{"compound": "Si (silicon)", "system": "film, in (001) orientation,, ~10 Å thick, outermost Si replaced by In", "method": "PBEsol", "remark": "doubtful", "electronic density of states near the Fermi level (within about 0.2 eV) [states/eV per atom]": 0.416}
{"compound": "t-zirconia", "system": "V(Zr)^0 center, 24-atom simulation cell", "measured": "undoped ZrO2 (tetragonal, P42/nmc): band gap 5.8 eV", "method": "HSE06@PBE", "calculated largest energy gap near the Fermi level [eV]": 3.424, "calculated energy gap between occupied and unoccupied states [eV]": 1.605, "total magnetic moment per cell [Bohr magnetons]": 4, "largest on-site spin moment [Bohr magnetons]": 0.411}
{"compound": "wurtzite indium antimonide(10-10) surface", "system": "4.0 Å thick film", "method": "PBE", "average nearest-neighbour interatomic distance [Å]": 2.851, "separation of the film's two opposite outermost atomic planes [Å]": 2.267, "shortest nearest-neighbor distance [Å]": 2.851}
{"compound": "GaP", "space_group": "R-3m", "system": "neutral Ga vacancy, 28-atom cell, Ga-rich", "method": "r2SCAN", "energy of formation [eV]": 3.25}
{"compound": "epsilon-GaTe", "space_group": "P-6m2", "system": "sheet, 3 layers", "measured": "GaTe (C2/m): ionisation energy 4.95 eV", "method": "rev-vdW-DF2", "VBM depth below vacuum [eV]": 4.99}
{"compound": "rock-salt lanthanum monoselenide(110) surface", "space_group": "Fm-3m", "system": "8.5 Å thick film", "method": "rev-vdW-DF2", "electronic density of states near the Fermi level (within about 0.2 eV) [states/eV per atom]": 0.790}
{"compound": "Zn3CdP8", "space_group": "C222", "method": "PBEsol", "electron effective mass [m0]": 0.27}
{"compound": "Au2Co2YAs2", "space_group": "Pm", "method": "AM05", "calculated band-gap energy [eV]": 0.00}